First-principles data

compound; space group; method; remark; m_e* [m₀]
MgCdZnO₃; P3m1, trigonal; mBJ; -; 0.40
Mg₂Zn₂SeTe₃; Cm, monoclinic; DFT (PBEsol); -; 0.14
Sr₃Be₃Sb₂AsH₃; R3, rhombohedral; HISS+SOC; -; 0.45
ScRhZn₄; F4̄3m, cubic; r2SCAN meta-GGA; -; 1.44
In₂GaP₂As; Cm, monoclinic; HSE06 hybrid DFT; -; 0.08
LiBeAs; P6₃mc, hexagonal; DFT (PBEsol); -; 0.41
KGeTaO₅; C2/c, monoclinic; DFT (PBEsol); -; 0.64
CsSnSb; P3m1, trigonal; r2SCAN meta-GGA; -; 0.45
Al₇P₅As₂; R3m, rhombohedral; r2SCAN meta-GGA; -; 0.33
YAlCO; P6₃mc, hexagonal; r2SCAN meta-GGA; -; 0.49
RbPbH₂; C2, monoclinic; N12-SX; -; 0.36
CsAgMgTe₂; I4̄m2, tetragonal; r2SCAN meta-GGA; -; 0.20
Li₂SiO₃; Cc, monoclinic; r2SCAN+D3(BJ)-ATM; -; 0.55
KHSe; I4mm, tetragonal; vdW-DF2; -; 0.36
BAl2As2Sb; Pm; r2SCAN meta-GGA; doubtful; 0.34
Ba₃MoO₆; C2/m, monoclinic; r2SCAN+D3(BJ)-ATM; -; 0.88
LiAgAl₂Se₄; I4̄, tetragonal; r2SCAN meta-GGA; -; 0.21
Ca₂AsPS₆; R3, rhombohedral; r2SCAN+D3(BJ); -; 0.85
Al₆P₃AsSb₂; P3m1, trigonal; mBEEF; -; 0.26
K₂YTlI₆; R3, rhombohedral; DFT (PBEsol); -; 0.79
LaAlSb₂S₆; R3m, rhombohedral; DFT-LDA; -; 0.34
K₄ZnSb₂; R3̄m, rhombohedral; HSE06 hybrid DFT; -; 0.24
BaSr₂Y₄O₉; R3, rhombohedral; DFT (PBEsol); -; 0.43
CdZn3S3Se; P3m1; DFT-LDA; -; 0.13